Formula	System	Functional	Remark	Surface stress component parallel to the 3.25 Å lattice vector (positive = tensile) [N/m]	Surface stress perpendicular to the 3.25 Å cell edge (tensile positive) [N/m]	Unsigned shear surface stress along the cell's 3.25 Å side [N/m]
free-standing (100) film of 3 cation layers cut from body-centred tetragonal (P42/mnm) ZnO	orientation given in the axes of a 5.5 × 5.5 × 3.3 Å cell, both faces clean	r²SCAN+rVV10	not checked against measurements	-1.33	-1.54	0.00